Crystal  Case  Theory  Remark  Result
Si–Cl bond-breaking reaction in water between HF and the Si(SiH3)3–Cl cluster model of halogen-etched Si  no extra explicit H2O, [etchant] = 1 M, direct route, no adduct  ωB97M-V/SMD//B3LYP-D4  this method missed its lab check  Gibbs free energy of the reactant complex relative to the separated reactants at 25 °C 22.9 kJ mol⁻¹; Gibbs energy at 25 °C of the activated complex (forming Si···F, breaking Si···Cl, transfer of H) minus that of the isolated reactants 152.4 kJ mol⁻¹; ΔG(separated reactants → product complex) at 25 °C 10.6 kJ mol⁻¹
In–N bond breaking in InCl2(H2O)-NHIn(OH)2(H2O) (InN model cluster) by H2O2(aq) with its O–O bond retained  with 3 extra explicit water molecules and 1 M etchant, route where the new group first attaches to the metal  PBE0-D3(BJ)/SMD//B3LYP-D4  this method missed its lab check; includes the metal's uptake of water; the metal may hold too few waters; forms with a further bridge, which can be much lower, were left out  Gibbs free energy of the reactant complex relative to the separated reactants at 25 °C -14.5 kJ mol⁻¹; activation free energy ΔG‡ from the isolated reactants to TS1 at 25 °C (H transfer with formation of the In-O bond) 13.3 kJ mol⁻¹; ΔG(INT) relative to isolated reactants (bond unbroken, new metal-bound group other than H₂O, T = 25 °C) -4.0 kJ mol⁻¹; ΔG_TS2 (In-N breaking + 2 H transfers, T = 25 °C, relative to the free reactants) 51.8 kJ mol⁻¹; ΔG(separated reactants → product complex) at 25 °C -32.3 kJ mol⁻¹
the aqueous cleavage of the Al-N bond of Al(OH)F(H2O)-NHAl(OH)2(H2O) (a cluster model of AlN) by acid hydrolysis with H3O⁺  3 further explicit waters, etchant at 1 mol/L, hydrolysis  LC-ωPBE-D3(BJ)/SMD//B3LYP-D4  this method missed its lab check; includes the metal's uptake of water; the metal may hold too few waters; forms with a further bridge, which can be much lower, were left out  Gibbs free energy of the reactant complex relative to the separated reactants at 25 °C -36.1 kJ mol⁻¹; Gibbs energy of the transition state relative to the separated reactants (Al-N breaking and H transfer, 25 °C) 38.5 kJ mol⁻¹; ΔG(separated reactants → product complex) at 25 °C -89.2 kJ mol⁻¹
Si-Si bond rupture of SiF-Si under attack by HF2⁻ (with NH4⁺) in aqueous solution, at a corner of a ten-atom cage of silicon with H caps, as on a (111) face (cluster model)  associative mechanism, 3 additional explicit waters, preformed etchant complex at 1 mol/L  r²SCAN-D4/SMD//B3LYP-D4  this method missed its lab check  Gibbs free energy of the reactant complex relative to the separated reactants at 25 °C 27.8 kJ mol⁻¹; activation free energy ΔG‡ from the isolated reactants to TS1 at 25 °C (H transfer with formation of the Si-F bond) 52.7 kJ mol⁻¹; ΔG of the first intermediate (adduct) vs. separated reactants at 25 °C 36.3 kJ mol⁻¹; relative Gibbs energy ΔG of INT2 (bond cleaved, incoming group bound to the central atom, 25 °C, separated reactants as zero) 79.0 kJ mol⁻¹; relative free energy of TS3 (2 H transfers, 25 °C, isolated reactants = 0) 77.8 kJ mol⁻¹; ΔG(separated reactants → product complex) at 25 °C -67.8 kJ mol⁻¹